First-principles data

RPBE gives LiInW₂O₆ (#225) (remark: doubtful: it includes the strain energy of another functional's geometry) a formation energy referenced to the R3̄c phases of LiWO₃ and InWO₃ of 43.09 meV per atom.